formula	system	theory	remark	stable charge with the Fermi level at the VBM of amorphous Si3N4 [e]	stable charge with the Fermi level at the CBM of amorphous Si3N4 [e]
interstitial N near the interface of SiO2 on Si3N4	1.3 Å into the amorphous Si3N4 from interface 1, bonded to 1 N + 1 Si at charge +1, bonded to 1 N + 2 Si at charge -1	TASK	one site in one model; shallow levels aren't counted	1	-1